Simulation summary

Li$_2$BaMg$_2$Si$_2$ (space group R-3m) by GGA-PBEsol -> E$_f$ -0.33 eV atom⁻¹